Simulation summary

| Compound | Space group | Theory | Result |
|---|---|---|---|
| Ca3AsI3 | I4132, cubic | r2SCAN+rVV10 | mass per unit volume 4.04 g/cm³; E_hull (compound itself excluded from the hull) -20 meV/atom; cohesive energy 3.77 eV per atom |
| Li4NF | C2/c, monoclinic | r²SCAN | mass per unit volume 1.78 g/cm³; E_hull (compound itself excluded from the hull) 28 meV/atom; cohesive energy 3.32 eV per atom |
| AcCs3Cl6 | R-3c, rhombohedral | PBE | mass per unit volume 3.08 g/cm³; E_hull (compound itself excluded from the hull) 16 meV/atom; cohesive energy 3.68 eV per atom |
| alpha-TiNI | Pmmn | r2SCAN+D4 | mass per unit volume 4.96 g/cm³ |